First-principles data

| Crystal | Case | Method | Remark | Transition-state energy relative to the adsorbed reactant [eV] |
|---|---|---|---|---|
| bond scission in RuH2(PF3)4* to give RuH2(PF3)3* and PF3* on Ru(0001) with a pre-existing CO adlayer of density 5.7 nm⁻² | 1.59 nm² cell | optB88-vdW//rev-vdW-DF2 | the same calculation in rev-vdW-DF2 missed its lab check on clean surfaces' barriers; it may split as it lands; further bonds break past the saddle | 0.06 |
| the reaction cyclo[C(CH3)(O)CHCHCHCHCH]* → CH3C(O)CHCHCHCHCH* on Mo(110) | - | rev-vdW-DF2 | this method missed its lab check | 0.47 |